We ran r2SCAN+D3(BJ) on a two-dimensional (2D) nanosheet of V₂ZrHfS₈ (space group C2/m, no. 12) (2-layer-thick film) and found that its largest spin moment on one atom is 1.127 μB.